Calculated properties

Calculations on the reaction Mo(C6H6)2* → Mo(cyclo[CCHCHCHCHCH])(C6H6)* + H* on the (110) surface of Mo precovered with 9.1 CO per square nanometre (supercell area of 1.75 nm²) with harmonic transition-state theory on optB88-vdW//rev-vdW-DF2 (remark: the same calculation in rev-vdW-DF2 missed its lab check on clean surfaces' barriers; the barrier may be too low, as DFT didn't follow the whole path; any barrier to entering the layer is left out; DFT didn't follow the whole path; may be too fast, as any rise to the separated fragments isn't counted) yield a base-10 logarithm of the reaction probability per incident gas molecule at 300 °C, if not blocked by the layer of 0.0.